Relaxed structures from a DFT study of F on C's site at the C core of the Lomer edge dislocation in SiC (F-43m)

They can include metastable forms and reference structures, such as a clean host or a free molecule. Learned potentials proposed many of the starting structures, and made any amorphous part.

The defect in the dipole's cell (C279FSi280, charge -1), relaxed in r2SCAN:
560
Lattice="15.3561 -15.482 -1.5404 15.3562 15.482 1.5401 0 0 12.3218" pbc="T T T"
Si 15.354 -13.798 -0.002
C 16.997 -12.71 -0.002
C 13.959 -12.627 -0.002
Si 15.751 -9.396 -0.002
Si 18.829 -9.442 -0.003
Si 12.737 -9.327 -0.002
Si 9.728 -9.221 -0.002
C 20.425 -8.355 -0.004
C 14.274 -8.268 -0.002
C 17.311 -8.305 -0.003
C 8.187 -8.206 -0.002
C 11.267 -8.216 -0.002
Si 6.645 -5.168 -0.002
Si 9.719 -5.169 -0.002
Si 12.723 -5.079 -0.002
Si 15.711 -4.997 -0.003
Si 18.786 -4.965 -0.007
Si 21.911 -4.917 -0.02
Si 25.104 -4.847 0.02
C 8.183 -4.181 -0.002
C 5.177 -4.063 -0.001
C 11.187 -4.063 -0.002
C 14.147 -3.91 -0.002
C 17.185 -3.867 -0.002
C 20.284 -3.811 -0.006
C 23.449 -3.719 -0.005
C 26.702 -3.723 0.033
Si 7.039 -1.042 -0.002
Si 9.335 -1.041 -0.002
Si 4.189 -0.675 -0.001
Si 12.187 -0.676 -0.002
Si 1.153 -0.571 -0.002
Si 15.232 -0.583 -0.002
Si 18.328 -0.521 -0.004
Si 28.805 -0.474 -0.013
Si 21.515 -0.396 -0.002
C 15.121 -14.873 1.546
Si 14.095 -11.553 1.544
Si 17.138 -11.623 1.541
C 18.768 -10.555 1.54
C 15.678 -10.48 1.541
C 12.684 -10.377 1.54
Si 8.183 -7.194 1.538
Si 11.265 -7.196 1.539
Si 14.278 -7.203 1.539
Si 17.312 -7.199 1.539
Si 20.417 -7.212 1.539
Si 23.533 -7.198 1.539
C 6.638 -6.184 1.539
C 9.728 -6.184 1.539
C 12.768 -6.125 1.539
C 15.773 -6.088 1.539
C 18.845 -6.083 1.539
C 21.956 -6.048 1.539
Si 8.184 -3.179 1.539
Si 5.253 -3.02 1.539
Si 11.114 -3.021 1.539
Si 14.016 -2.825 1.539
Si 17.041 -2.766 1.539
Si 20.112 -2.692 1.539
Si 23.11 -2.698 1.539
Si 26.849 -2.287 1.539
C 6.772 -2.051 1.539
C 9.598 -2.051 1.539
C 3.942 -1.756 1.539
C 12.429 -1.759 1.539
C 15.43 -1.671 1.539
C 18.482 -1.618 1.539
C 21.57 -1.536 1.539
F 24.178 -1.49 1.541
C 28.628 -1.523 1.539
Si 6.247 1.44 1.539
Si 10.136 1.439 1.539
Si 3.07 1.607 1.539
Si 13.32 1.601 1.539
Si 16.41 1.661 1.539
Si 19.44 1.744 1.539
Si 27.713 1.797 1.538
Si 22.293 2.028 1.539
Si 24.876 2.036 1.539
C 8.192 2.413 1.539
C 4.796 2.662 1.539
C 11.591 2.659 1.539
C 14.757 2.758 1.539
C 17.816 2.821 1.539
C 20.728 3.009 1.539
C 26.408 3.043 1.539
C 23.572 3.276 1.539
Si 6.623 5.951 1.538
Si 9.752 5.957 1.539
Si 12.897 6.05 1.54
Si 15.978 6.088 1.54
Si 18.996 6.15 1.539
Si 22.007 6.255 1.539
C 8.182 7.118 1.539
C 11.293 7.142 1.541
C 14.412 7.186 1.541
C 17.456 7.211 1.539
C 20.465 7.261 1.539
Si 18.993 10.406 1.539
Si 15.987 10.501 1.541
C 14.509 11.64 1.545
C 17.567 11.576 1.54
Si 12.869 10.584 1.561
C 26.704 -3.724 3.045
Si 15.343 -13.8 3.086
C 16.991 -12.711 3.083
C 13.951 -12.625 3.094
Si 15.75 -9.394 3.082
Si 18.828 -9.441 3.081
Si 12.736 -9.325 3.08
Si 9.726 -9.222 3.077
C 20.425 -8.355 3.081
C 14.273 -8.268 3.08
C 17.311 -8.304 3.081
C 8.185 -8.207 3.078
C 11.265 -8.216 3.079
Si 6.645 -5.169 3.079
Si 9.718 -5.169 3.079
Si 12.722 -5.079 3.079
Si 15.711 -4.996 3.08
Si 18.786 -4.964 3.084
Si 21.911 -4.916 3.097
Si 25.104 -4.847 3.057
C 8.182 -4.181 3.079
C 5.177 -4.063 3.079
C 11.187 -4.064 3.079
C 14.147 -3.91 3.079
C 17.185 -3.867 3.08
C 20.284 -3.81 3.083
C 23.449 -3.72 3.083
Si 7.039 -1.042 3.079
Si 9.334 -1.041 3.079
Si 4.189 -0.675 3.079
Si 12.187 -0.676 3.079
Si 1.153 -0.571 3.08
Si 15.232 -0.583 3.08
Si 18.328 -0.521 3.081
Si 28.805 -0.474 3.09
Si 21.515 -0.397 3.079
Si 25.794 -0.404 3.129
C 5.909 0.381 3.079
C 10.471 0.378 3.079
C 2.823 0.525 3.08
C 13.565 0.516 3.079
C 16.649 0.574 3.08
C 19.746 0.658 3.079
C 27.443 0.752 3.108
C 22.768 0.987 3.067
C 24.449 0.986 3.056
Si 8.191 3.585 3.079
Si 4.917 3.767 3.08
Si 11.465 3.768 3.079
Si 14.603 3.854 3.079
Si 17.657 3.911 3.079
Si 20.621 4.073 3.075
Si 26.488 4.089 3.08
Si 23.557 4.254 3.071
C 6.6 4.789 3.079
C 9.778 4.791 3.079
C 12.967 4.927 3.079
C 16.065 4.992 3.079
C 19.063 5.09 3.077
C 22.025 5.244 3.076
C 25.077 5.255 3.077
Si 11.285 8.302 3.079
Si 14.392 8.308 3.079
Si 17.439 8.285 3.079
Si 20.458 8.285 3.078
C 12.848 9.428 3.079
C 15.939 9.403 3.079
C 18.953 9.357 3.079
C 9.722 9.459 3.079
Si 17.701 12.664 3.079
Si 14.656 12.753 3.079
C 16.296 13.827 3.079
C 15.08 -14.895 4.619
Si 14.089 -11.552 4.627
Si 17.133 -11.624 4.623
C 18.766 -10.556 4.622
C 15.675 -10.479 4.624
C 12.68 -10.375 4.621
Si 8.183 -7.196 4.619
Si 11.264 -7.197 4.619
Si 14.279 -7.201 4.62
Si 17.316 -7.197 4.622
Si 20.422 -7.212 4.625
Si 23.54 -7.197 4.618
C 6.639 -6.185 4.619
C 9.728 -6.184 4.62
C 12.768 -6.125 4.62
C 15.776 -6.087 4.62
C 18.85 -6.083 4.624
C 21.963 -6.05 4.63
Si 8.184 -3.178 4.62
Si 5.249 -3.02 4.62
Si 11.118 -3.02 4.619
Si 14.029 -2.825 4.619
Si 17.078 -2.764 4.62
Si 20.23 -2.678 4.62
Si 26.82 -2.66 4.607
Si 23.524 -2.527 4.614
C 6.77 -2.051 4.619
C 9.6 -2.051 4.62
C 3.934 -1.758 4.619
C 12.436 -1.76 4.619
C 15.45 -1.672 4.619
C 18.539 -1.618 4.619
C 28.534 -1.595 4.616
C 21.744 -1.495 4.621
Si 6.244 1.439 4.62
Si 10.136 1.439 4.62
Si 3.064 1.606 4.621
Si 13.32 1.601 4.62
Si 16.41 1.661 4.62
Si 19.436 1.746 4.619
Si 27.7 1.795 4.638
Si 22.278 2.039 4.604
Si 24.865 2.038 4.605
C 8.191 2.413 4.62
C 4.792 2.661 4.62
C 11.591 2.659 4.619
C 14.756 2.759 4.619
C 17.813 2.823 4.619
C 20.718 3.016 4.611
C 26.398 3.045 4.624
C 23.565 3.279 4.604
Si 6.623 5.951 4.62
Si 9.751 5.957 4.619
Si 12.897 6.05 4.618
Si 15.978 6.088 4.618
Si 18.995 6.15 4.617
Si 22.006 6.254 4.615
C 8.182 7.118 4.619
C 11.293 7.142 4.617
C 14.412 7.186 4.617
C 17.456 7.211 4.617
C 20.464 7.26 4.617
Si 18.993 10.406 4.62
Si 15.988 10.501 4.617
Si 12.869 10.583 4.597
C 14.51 11.64 4.613
C 17.567 11.576 4.619
C 25.296 -1.493 4.65
Si 23.551 4.255 6.149
C 12.854 9.431 6.148
Si 15.322 -13.813 6.159
C 16.978 -12.718 6.159
C 13.926 -12.643 6.159
Si 15.752 -9.391 6.16
Si 18.83 -9.44 6.161
Si 12.735 -9.323 6.16
Si 9.723 -9.224 6.16
C 20.429 -8.355 6.163
C 14.273 -8.266 6.16
C 17.314 -8.302 6.161
C 8.184 -8.209 6.16
C 11.263 -8.217 6.16
Si 6.647 -5.169 6.16
Si 9.72 -5.169 6.16
Si 12.727 -5.078 6.16
Si 15.722 -4.993 6.16
Si 18.811 -4.954 6.161
Si 21.96 -4.881 6.161
Si 25.122 -4.871 6.155
C 8.184 -4.181 6.16
C 5.178 -4.063 6.16
C 11.19 -4.063 6.16
C 14.155 -3.91 6.159
C 17.203 -3.864 6.16
C 20.326 -3.798 6.161
C 26.752 -3.788 6.159
C 23.537 -3.692 6.154
Si 7.036 -1.041 6.16
Si 9.334 -1.04 6.16
Si 4.18 -0.676 6.16
Si 12.191 -0.677 6.16
Si 1.13 -0.578 6.159
Si 15.24 -0.584 6.16
Si 18.344 -0.521 6.16
Si 28.739 -0.511 6.159
Si 21.543 -0.378 6.16
Si 25.533 -0.379 6.163
C 5.903 0.379 6.159
C 10.473 0.378 6.16
C 2.808 0.521 6.16
C 13.569 0.516 6.16
C 16.655 0.574 6.16
C 19.753 0.663 6.16
C 27.341 0.684 6.16
C 22.73 1.047 6.16
C 24.368 1.054 6.161
Si 8.191 3.585 6.16
Si 4.914 3.767 6.161
Si 11.465 3.768 6.159
Si 14.603 3.855 6.159
Si 17.655 3.912 6.159
Si 20.616 4.076 6.154
Si 26.482 4.093 6.16
C 6.6 4.788 6.16
C 9.778 4.791 6.159
C 12.967 4.928 6.158
C 16.064 4.992 6.158
C 19.059 5.092 6.156
C 22.021 5.244 6.153
C 25.071 5.255 6.157
Si 11.289 8.302 6.154
Si 14.395 8.306 6.153
Si 17.441 8.283 6.158
Si 20.459 8.282 6.159
C 15.943 9.402 6.157
C 18.955 9.356 6.159
C 9.728 9.467 6.151
Si 14.633 12.735 6.156
Si 17.691 12.662 6.159
C 16.275 13.819 6.158
C 15.08 -14.895 7.699
Si 14.09 -11.553 7.692
Si 17.133 -11.625 7.697
C 18.766 -10.557 7.698
C 15.675 -10.48 7.695
C 12.68 -10.376 7.698
Si 8.184 -7.196 7.7
Si 11.266 -7.196 7.7
Si 14.282 -7.2 7.7
Si 17.322 -7.193 7.7
Si 20.433 -7.203 7.7
Si 23.545 -7.199 7.7
C 6.64 -6.185 7.7
C 9.729 -6.184 7.7
C 12.77 -6.124 7.7
C 15.781 -6.085 7.7
C 18.86 -6.077 7.7
C 21.983 -6.035 7.7
Si 8.184 -3.178 7.7
Si 5.249 -3.02 7.7
Si 11.119 -3.02 7.7
Si 14.033 -2.824 7.7
Si 17.086 -2.763 7.7
Si 20.247 -2.673 7.7
Si 26.838 -2.667 7.7
Si 23.546 -2.54 7.7
C 6.77 -2.051 7.7
C 9.6 -2.051 7.7
C 3.933 -1.758 7.7
C 12.439 -1.76 7.7
C 15.455 -1.673 7.7
C 18.548 -1.617 7.7
C 28.534 -1.607 7.7
C 21.762 -1.49 7.7
C 25.328 -1.486 7.7
Si 6.239 1.438 7.7
Si 10.137 1.439 7.7
Si 3.054 1.603 7.7
Si 13.321 1.601 7.7
Si 16.41 1.661 7.7
Si 19.433 1.748 7.7
Si 27.659 1.759 7.699
Si 22.259 2.066 7.7
Si 24.841 2.072 7.7
C 8.192 2.414 7.7
C 4.788 2.66 7.7
C 11.591 2.659 7.7
C 14.756 2.759 7.7
C 17.811 2.825 7.699
C 20.703 3.03 7.7
C 26.39 3.044 7.699
C 23.546 3.304 7.7
Si 6.625 5.951 7.7
Si 9.754 5.956 7.699
Si 12.899 6.05 7.698
Si 15.979 6.087 7.698
Si 18.996 6.148 7.699
Si 22.007 6.249 7.7
C 8.187 7.118 7.699
C 11.296 7.142 7.696
C 14.415 7.185 7.696
C 17.458 7.21 7.699
C 20.466 7.257 7.7
Si 18.996 10.405 7.7
Si 12.907 10.541 7.697
Si 15.997 10.495 7.699
C 14.519 11.627 7.698
C 17.57 11.574 7.699
Si 15.343 -13.8 9.233
C 16.991 -12.712 9.236
C 13.951 -12.625 9.225
Si 15.751 -9.395 9.237
Si 18.83 -9.441 9.237
Si 12.737 -9.325 9.239
Si 9.727 -9.222 9.242
C 20.429 -8.355 9.236
C 14.274 -8.268 9.239
C 17.313 -8.305 9.237
C 8.186 -8.207 9.241
C 11.266 -8.216 9.24
Si 6.647 -5.168 9.24
Si 9.721 -5.168 9.24
Si 12.727 -5.078 9.24
Si 15.722 -4.993 9.24
Si 18.811 -4.954 9.239
Si 21.96 -4.881 9.239
Si 25.122 -4.871 9.244
C 8.184 -4.181 9.24
C 5.178 -4.063 9.24
C 11.191 -4.063 9.24
C 14.155 -3.91 9.24
C 17.203 -3.865 9.24
C 20.326 -3.798 9.239
C 26.752 -3.788 9.24
C 23.536 -3.692 9.245
Si 7.036 -1.041 9.24
Si 9.334 -1.04 9.24
Si 4.18 -0.676 9.24
Si 12.191 -0.677 9.24
Si 1.13 -0.578 9.24
Si 15.24 -0.584 9.24
Si 18.344 -0.521 9.239
Si 28.739 -0.511 9.241
Si 21.543 -0.378 9.239
Si 25.533 -0.379 9.236
C 5.903 0.379 9.24
C 10.473 0.378 9.24
C 2.808 0.521 9.24
C 13.569 0.516 9.24
C 16.655 0.574 9.24
C 19.753 0.663 9.239
C 27.342 0.684 9.239
C 22.73 1.047 9.239
C 24.368 1.054 9.238
Si 8.192 3.585 9.24
Si 4.915 3.766 9.239
Si 11.465 3.769 9.24
Si 14.603 3.855 9.24
Si 17.654 3.913 9.24
Si 20.616 4.076 9.246
Si 26.482 4.092 9.239
C 6.601 4.788 9.24
C 9.779 4.792 9.24
C 12.967 4.929 9.24
C 16.064 4.994 9.24
C 19.06 5.092 9.243
C 22.021 5.244 9.246
C 25.071 5.255 9.242
Si 11.296 8.291 9.24
Si 14.403 8.295 9.24
Si 17.444 8.281 9.24
Si 20.46 8.282 9.24
C 12.866 9.412 9.24
C 15.946 9.399 9.24
C 18.957 9.355 9.24
C 9.741 9.454 9.24
Si 14.637 12.728 9.24
Si 17.691 12.661 9.24
C 16.272 13.816 9.24
Si 23.551 4.255 9.25
C 25.296 -1.493 10.749
C 15.121 -14.873 10.773
Si 14.095 -11.554 10.774
Si 17.138 -11.624 10.778
C 18.769 -10.556 10.778
C 15.678 -10.481 10.777
C 12.684 -10.377 10.779
Si 8.184 -7.194 10.78
Si 11.266 -7.196 10.78
Si 14.279 -7.202 10.779
Si 17.315 -7.198 10.777
Si 20.421 -7.212 10.774
Si 23.539 -7.197 10.781
C 6.639 -6.184 10.78
C 9.729 -6.184 10.78
C 12.769 -6.125 10.78
C 15.776 -6.088 10.779
C 18.85 -6.084 10.775
C 21.963 -6.051 10.77
Si 8.184 -3.178 10.78
Si 5.249 -3.02 10.78
Si 11.118 -3.02 10.78
Si 14.029 -2.825 10.78
Si 17.078 -2.764 10.78
Si 20.23 -2.678 10.779
Si 26.819 -2.66 10.793
Si 23.523 -2.527 10.786
C 6.77 -2.051 10.78
C 9.6 -2.051 10.78
C 3.934 -1.758 10.78
C 12.436 -1.759 10.78
C 15.45 -1.672 10.78
C 18.539 -1.618 10.78
C 28.534 -1.595 10.783
C 21.744 -1.495 10.779
Si 6.244 1.439 10.78
Si 10.136 1.439 10.78
Si 3.064 1.605 10.779
Si 13.32 1.601 10.78
Si 16.41 1.662 10.779
Si 19.436 1.746 10.781
Si 27.7 1.796 10.76
Si 22.277 2.039 10.796
Si 24.865 2.038 10.794
C 8.193 2.413 10.78
C 4.793 2.661 10.779
C 11.591 2.659 10.78
C 14.757 2.759 10.78
C 17.813 2.823 10.78
C 20.718 3.017 10.788
C 26.398 3.045 10.775
C 23.565 3.279 10.796
Si 6.625 5.951 10.779
Si 9.754 5.956 10.781
Si 12.899 6.05 10.782
Si 15.98 6.087 10.782
Si 18.996 6.149 10.783
Si 22.006 6.254 10.784
C 8.187 7.117 10.781
C 11.296 7.142 10.784
C 14.415 7.185 10.784
C 17.457 7.211 10.782
C 20.465 7.26 10.782
Si 18.996 10.405 10.78
Si 12.907 10.541 10.783
Si 15.997 10.495 10.781
C 14.519 11.627 10.782
C 17.57 11.574 10.78
Si 25.795 -0.402 12.27
C 5.909 0.381 12.32
C 10.471 0.378 12.32
C 2.823 0.525 12.32
C 13.565 0.517 12.32
C 16.648 0.574 12.319
C 19.746 0.658 12.32
C 27.444 0.753 12.291
C 22.768 0.987 12.333
C 24.449 0.986 12.343
Si 8.192 3.585 12.32
Si 4.917 3.767 12.32
Si 11.465 3.768 12.321
Si 14.604 3.854 12.321
Si 17.657 3.911 12.321
Si 20.622 4.072 12.325
Si 26.488 4.089 12.319
Si 23.557 4.254 12.328
C 6.601 4.789 12.32
C 9.778 4.791 12.321
C 12.968 4.927 12.321
C 16.066 4.991 12.322
C 19.063 5.09 12.323
C 22.025 5.244 12.324
C 25.077 5.255 12.322
Si 11.289 8.302 12.326
Si 14.395 8.306 12.327
Si 17.441 8.284 12.322
Si 20.459 8.285 12.321
C 12.854 9.432 12.333
C 15.942 9.403 12.323
C 18.955 9.357 12.321
C 9.728 9.467 12.33
Si 14.632 12.735 12.323
Si 17.691 12.662 12.321
C 16.274 13.819 12.322
